r2SCAN run on La3YPo4 (Pm-3m) finished: DOS within ~0.4 eV of EF = 0.736 states/eV per atom, frequency of the highest optical mode at Γ in the computed cell = 133.8 1/cm
r2SCAN run on (100)-oriented Rb2CdFCl3 surface (Immm), slab thickness = 11.1 Å finished: surface energy γ = 0.29 J/m^2
HSE06 run on Ir2Co (C2/m) finished: net spin moment = 0.94 Bohr magnetons per atom
LDA run on (100)-oriented Ga8Sn surface (I4/mmm), slab thickness = 8.7 Å finished: DOS within ~0.2 eV of EF = 0.445 states/eV per atom